[r2SCAN+D3(BJ)-ATM] K2LaYTe4 [P2/m, no. 10] (remark: doubtful): electron effective mass = 0.52 electron masses
[r2SCAN] RbScO2 [P4/nmm]: electron effective mass = 1.10 electron masses
[optB88-vdW] ZrPt2Se5Te [Cm, no. 8] (remark: doubtful): electron effective mass = 0.55 electron masses
[HLE17] InNbS4 [P2/c, no. 13] (remark: doubtful): electron effective mass = 0.73 electron masses
[LDA] Rb2LaBiS4 [P2/m, no. 10] (remark: doubtful): electron effective mass = 0.37 electron masses
[LDA] Pb2ZnSeTe2 [I-4m2, no. 119] (remark: doubtful: the gap is so narrow that the bands may be inverted): electron effective mass = 0.49 electron masses
[TASK] NaPt2Te3 [R-3m, no. 166]: electron effective mass = 0.28 electron masses
[TASK] Be3ZnS3Te [R3m, no. 160]: electron effective mass = 0.35 electron masses